First-principles data

Q: What does MACE-MPA-0+D3(BJ) (machine-learned potential) give for ordered MnSe0.5Te0.5 (C222, no. 21) (remark: doubtful)?
A: The shear modulus (Hill average) is 12.80 GPa, the Young's modulus (Hill average) is 34.68 GPa, the Poisson's ratio (Hill average) is 0.355, the longitudinal speed of sound in a polycrystal is 3.489 km/s, the transverse speed of sound in a polycrystal is 1.655 km/s and the elastic Debye temperature is 182.3 K.

Q: What does PET-MAD-S 1.6+D3(BJ) (machine-learned potential) give for GaIn7TeSe7 (P3m1, no. 156)?
A: The shear modulus (Hill average) is 15.67 GPa, the Young's modulus (Hill average) is 39.76 GPa, the elastic constant C11 is 68.53 GPa, the elastic constant C12 is 22.94 GPa, the elastic constant C13 is 12.51 GPa and the elastic constant C33 is 38.69 GPa.

Q: What does MACE-MPA-0 (machine-learned potential) give for SnZrSr2O6 (Amm2, no. 38)?
A: The shear modulus (Hill average) is 52.62 GPa, the Young's modulus (Hill average) is 139.6 GPa, the Poisson's ratio (Hill average) is 0.327, the longitudinal speed of sound in a polycrystal is 6.058 km/s, the transverse speed of sound in a polycrystal is 3.074 km/s and the elastic Debye temperature is 422.1 K.

Task: estimate the PBE result for In4P2AsSb (R3m, no. 160).
Answer: shear modulus (Hill average) 24.32 GPa, Young's modulus (Hill average) 62.56 GPa, elastic constant C11 84.65 GPa, elastic constant C12 33.27 GPa, elastic constant C13 26.88 GPa and elastic constant C33 95.37 GPa

Q: What does PET-MAD-S 1.6 (machine-learned potential) give for Al4PbCaS8 (P422, no. 89)?
A: The shear modulus (Hill average) is 24.94 GPa, the Young's modulus (Hill average) is 62.55 GPa, the elastic constant C11 is 61.81 GPa, the elastic constant C12 is 29.19 GPa, the elastic constant C13 is 19.80 GPa and the elastic constant C33 is 134.5 GPa.

Q: What does PW91 give for ordered CdS0.5Se0.5 (R3m, no. 160)?
A: The shear modulus (Hill average) is 15.67 GPa, the Young's modulus (Hill average) is 42.67 GPa, the elastic constant C11 is 76.62 GPa, the elastic constant C12 is 40.04 GPa and the elastic constant C13 is 36.21 GPa.

Q: What does PBE give for Ga3P2As (P3m1) (on the lattice of In3P2As)?
A: The shear modulus (Hill average) is 30.18 GPa, the Young's modulus (Hill average) is 57.87 GPa, the elastic constant C11 is 58.80 GPa, the elastic constant C12 is -1.67 GPa, the elastic constant C13 is -3.75 GPa and the elastic constant C33 is 61.11 GPa.

Task: estimate the PBEsol result for Ga4PN3 (P-43m, no. 215) (keeping the Al4PN3 lattice) (remark: doubtful).
Answer: shear modulus (Hill average) 76.72 GPa, Young's modulus (Hill average) 202.2 GPa, elastic constant C11 249.6 GPa, elastic constant C12 152.4 GPa, elastic constant C44 104.2 GPa and Poisson's ratio (Hill average) 0.318